Computed values

cesium chlorate in R3m was studied in r²SCAN, where its quadrupole coupling size (Cl) equals 56.0 MHz, its highest NQR line (Cl) equals 28.0 MHz, its field gradient Vzz (O) equals 18.7 ×10²¹ V/m², its field gradient's asymmetry (O) equals 0.08, its quadrupole coupling size (O) equals 11.6 MHz and its highest NQR line (O) equals 3.46 MHz.
NaCrVSe4 in Pm was studied in r²SCAN, where its quadrupole coupling size (Cr) equals 2.53 MHz, its highest NQR line (Cr) equals 1.36 MHz, its field gradient Vzz (V) equals 3.86 ×10²¹ V/m², its field gradient's asymmetry (V) equals 0.36, its quadrupole coupling size (V) equals 4.85 MHz and its highest NQR line (V) equals 1.02 MHz.